Computed values

With r2SCAN+rVV10, we obtain for the etch step (*N)2SiF2 + Cl(g) → (*N)SiClF2 + *N• (Cl• breaking the Si-N back bond, from the Si side; once the site has reacted with 1 HF) on amorphous Si3N4 with 4.3 F and 4.3 NH per nm² (at a site where one Si atom starts bonded to F at 1.58, F at 1.58, N at 1.73, N at 1.74 Å, 1.16 nm² cell) (remark: this method missed its lab check on barriers; a barrierless path may exist; a higher saddle may lie on the way; a lower path may exist; any barrier to the etchant's arrival is left out; its edge-sharing tetrahedra may be unusually reactive; one patch of a glass that a learned potential made; one site of one small amorphous model; semilocal DFT tends to lower or remove radicals' barriers; the saddle covers only a later part of the step; the surface is metastable, as it has a lower form) an activation barrier (from the adsorbed state) of 0.88 eV. Calculations on the etch step Br2(g) → Br (on a further Si) + Br (on the site's own Si), with the surface's Si-Si parted, and Si-H formed (the first reaction of Br2 near the Si-H end group's bond of (*Si)(*SiH)2SiH) on Si(110) surface with each topmost Si atom bonded to one H atom (1.25 nm² surface cell) with r2SCAN+rVV10 (remark: this method missed its lab check on barriers; a lower path may exist; another bond may react more easily) yield an activation barrier (from the adsorbed state) of 0.81 eV, a transition-state energy (relative to the separated reactants) of 0.52 eV and a reverse barrier of 1.08 eV. With rev-vdW-DF2//r2SCAN+rVV10, we obtain for the etch step (*O)3Si(OSi(CH3)3) + H2O(g) → (*O)3Si(OH) + Si(CH3)3(OH)(g) (H2O replacing OSi(CH3)3) on amorphous SiO₂ carrying 2.1 O-bound trimethylsilyl groups and 2.1 OH on each square nanometer (four-coordinate Si site, Si-O = 1.59/1.61/1.65/1.65 Å in the initial state, 1.59 Å bond dissociates, 1.45 nm² periodic cell) (remark: r2SCAN+rVV10 missed its lab check on barriers; one patch of a glass that a learned potential made; one site of one small amorphous model) an activation barrier (from the adsorbed state) of 1.17 eV, a transition-state energy (relative to the separated reactants) of 0.82 eV, a reverse barrier (from the adsorbed products) of 1.04 eV and an overall barrier (largest rise from any state to a later one, desorption included) of 1.17 eV. With r2SCAN+rVV10, we obtain for the reaction SiF4(g) → SiF3* + F* (dissociative adsorption) at two bonded surface atoms (bare Ge and bare Ge) on otherwise H-covered Ge(110) (1.36 nm² cell) (remark: this method missed its lab check on barriers; a higher saddle may lie on the way) an activation barrier (from the adsorbed state) of 0.78 eV, a transition-state energy (relative to the separated reactants) of 0.55 eV, a reverse barrier of 1.11 eV and an overall barrier (largest rise from any state to a later one) of 0.78 eV. With HSE06-D3(BJ)//r2SCAN+rVV10, we obtain for the reaction Ge (second layer) + Si (top layer) → Ge (top layer) + Si (second layer) (direct exchange between the top two layers; the two bonded atoms swap places directly, with no adatom or vacancy to help) on Cl-terminated Si(001)-(2×1) under −3.0% in-plane strain (2.22 nm² surface cell) (remark: not checked against measurements; a structure isn't fully relaxed) an activation barrier (largest rise from a minimum to a saddle) of 3.46 eV and a reverse barrier (largest rise from a minimum to a saddle) of 3.13 eV. Calculations on the reaction O-H* + O-Mg(OH)* → (O)2Mg* + H2O (condensation; following O-H* + MgCp2 → O-Mg(C5H5)* + CpH and then O-Mg(C5H5)* + H2O → O-Mg(OH)* + CpH; the grafted Mg is bonded to one O and two OH of the surface) on hydroxylated α-Al2O3(0001), with 15.3 bridging OH per nm² (1.37 nm² cell) with r2SCAN+rVV10 (remark: not checked against measurements) yield an activation barrier of 0.29 eV, a reverse barrier (from the adsorbed products) of 0.01 eV and an overall barrier (largest rise from any state to a later one, desorption included) of 1.40 eV.